DFT results

r2SCAN meta-GGA predicts that V₄InC₃ in No. 194 has a main component Vzz of the EFG tensor at In of -18.3 ×10²¹ V/m², an In-site field-gradient asymmetry parameter of 0.00, an In quadrupolar coupling magnitude of 342 MHz and a highest nuclear quadrupole resonance frequency of indium of 57.0 MHz.